Within G0W0@r2SCAN, before the exciton, Hf$_{5}$K$_{4}$O$_{12}$ (P-3m1) is found to have a calculated band gap by G0W0, before the exciton of 5.39 eV.